DFT results

formula & system & method & remark & vertical photoionisation energy for hole release from charge state +2 [eV] \\
\hline
baddeleyite-type HfO2 & Mg substitutional on Hf, net spin 2 μB at charge +2 and 1 μB at charge +1 & HSE & the same atoms are lower as another defect; the host also self-traps holes; such energies were too low in their lab check & 1.39 \\